First-principles data

HSE12 predicts that AuGaSTe (R3m, No. 160) (in the InGaSTe lattice) has a computed VBM–CBM gap of 0.00 eV.